Calculated properties

r²SCAN+rVV10 predicts that the etch step (*O)3Si(OH) + HCl(g) → (*O)2SiCl(OH) + *OH (HCl breaking the Si-O back bond) on amorphous SiO2 with 2.1 OSiMe3 and 2.1 OH per nm² (at the Si that starts bonded to O at 1.61, O at 1.61, O at 1.62 and O at 1.65 Å, whose 1.65 Å bond breaks, 1.45 nm² cell) (remark: one patch of a glass that a learned potential made; one site of one small amorphous model; the reference surface relaxed to a lower form; charges from the smooth valence density) has an AIM atomic charge of the reacting O at the TS geometry of -1.54 e, an AIM atomic charge of the reacting Si at the TS geometry of 3.16 e, an AIM atomic charge of the reacting Cl at the TS geometry of -0.71 e and an AIM atomic charge of the reacting H at the TS geometry of 0.67 e.